crystal & space group & functional & result \\
\hline
Ta2Nb3Au & Cmmm & r2SCAN & ρ_calc 13.03 g/cm^3; ⟨d_NN⟩ 2.807 Å; unit cell dimension a 4.655 Å; b-axis length 13.49 Å; unit cell dimension c 3.399 Å; Nb–neighbour distance averaged over the 8 closest atoms 2.851 Å \\
YZnFeO6 & P312 & r2SCAN & ρ_calc 4.893 g/cm^3; ⟨d_NN⟩ 1.899 Å; unit cell dimension a 5.006 Å; unit cell dimension c 4.788 Å; Zn–neighbour distance averaged over the 6 closest atoms 1.979 Å; Fe–neighbour distance averaged over the 6 closest atoms 1.833 Å \\
Zr4O4TeS3 & I4mm & HSE06+D3 & ρ_calc 5.342 g/cm^3; ⟨d_NN⟩ 2.367 Å; unit cell dimension a 4.918 Å; unit cell dimension c 16.78 Å; Te–neighbour distance averaged over the 12 closest atoms 3.322 Å; S–neighbour distance averaged over the 12 closest atoms 3.096 Å \\
Hf2Ta4SiGe3 & Amm2 & r2SCAN & ρ_calc 13.07 g/cm^3; ⟨d_NN⟩ 2.616 Å; unit cell dimension a 3.520 Å; b-axis length 9.797 Å; unit cell dimension c 9.779 Å; Si–neighbour distance averaged over the 9 closest atoms 2.652 Å \\
NiAg2Cu2Ir2 & Cm & r2SCAN & ρ_calc 13.54 g/cm^3; ⟨d_NN⟩ 2.592 Å; unit cell dimension a 8.279 Å; b-axis length 3.923 Å; unit cell dimension c 6.074 Å; β angle of the conventional unit cell 102.2 deg \\
Pd6In5Sn3 & Cm & r2SCAN & ρ_calc 8.836 g/cm^3; ⟨d_NN⟩ 2.718 Å; unit cell dimension a 19.52 Å; b-axis length 4.156 Å; unit cell dimension c 7.327 Å; β angle of the conventional unit cell 97.40 deg \\
CdHgGeTe4 & C2 & HSE06 & ρ_calc 5.994 g/cm^3; ⟨d_NN⟩ 2.666 Å; Hg–neighbour distance averaged over the 4 closest atoms 2.842 Å; Cd–neighbour distance averaged over the 4 closest atoms 2.849 Å \\
Ti2ZrCoRh2 & I4mm & PBEsol & ρ_calc 8.460 g/cm^3; ⟨d_NN⟩ 2.601 Å; unit cell dimension a 4.215 Å; unit cell dimension c 19.97 Å; Co–neighbour distance averaged over the 4 closest atoms 2.539 Å; Rh–neighbour distance averaged over the 4 closest atoms 2.575 Å \\
Mg4AuCu2Al & C2/m & PBEsol & ρ_calc 5.612 g/cm^3; ⟨d_NN⟩ 2.719 Å; Al–neighbour distance averaged over the 8 closest atoms 2.827 Å \\
SbSeS & Cm & HSE06+D3 & ρ_calc 4.950 g/cm^3; ⟨d_NN⟩ 2.409 Å; unit cell dimension a 15.65 Å; b-axis length 3.971 Å; unit cell dimension c 12.11 Å; β angle of the conventional unit cell 123.9 deg \\
La2Pd2AlGa3Ge2 & C2 & r2SCAN & ρ_calc 7.382 g/cm^3; ⟨d_NN⟩ 2.665 Å; unit cell dimension a 6.059 Å; b-axis length 10.73 Å; unit cell dimension c 6.035 Å; β angle of the conventional unit cell 91.81 deg \\
Sn3GeSe4S4 & P1 & r2SCAN+D3(BJ) & ρ_calc 4.186 g/cm^3; ⟨d_NN⟩ 2.385 Å; unit cell dimension a 6.246 Å; b-axis length 6.370 Å; unit cell dimension c 8.820 Å; Ge–neighbour distance averaged over the 4 closest atoms 2.268 Å \\
Zn2Ga2N2SO & Pm & PBEsol & ρ_calc 5.402 g/cm^3; ⟨d_NN⟩ 1.980 Å; unit cell dimension a 5.522 Å; b-axis length 3.276 Å; unit cell dimension c 5.885 Å; β angle of the conventional unit cell 91.47 deg \\
Pd4Ge4SeS3 & P1 & r2SCAN & ρ_calc 6.992 g/cm^3; ⟨d_NN⟩ 2.380 Å; unit cell dimension a 5.915 Å; b-axis length 5.949 Å; unit cell dimension c 6.016 Å; S–neighbour distance averaged over the 4 closest atoms 2.457 Å \\
Mg2Cd3O5 & Imm2 & r2SCAN & ρ_calc 5.367 g/cm^3; ⟨d_NN⟩ 2.039 Å; unit cell dimension a 3.400 Å; b-axis length 17.20 Å; unit cell dimension c 4.928 Å; Cd–neighbour distance averaged over the 4 closest atoms 2.204 Å \\
AsSb4P & Cm & r2SCAN+D3(BJ) & ρ_calc 5.704 g/cm^3; ⟨d_NN⟩ 2.646 Å; unit cell dimension a 11.61 Å; b-axis length 3.982 Å; unit cell dimension c 8.433 Å; β angle of the conventional unit cell 117.7 deg \\